[PBEsol] BiSbS3 (C2), +2% biaxial strain in the (001) plane: effective mass of electrons = 0.34 m0
[GFN1-xTB (tight binding)] 3R-WS2 (R3m), -1% uniaxial strain along [0001] (remark: doubtful): effective mass of electrons = 0.59 m0